PBEsol gives P substituting for S in Zn4S2SeTe in P-4m2 (1 in 8) a substitution energy of 1.76 eV.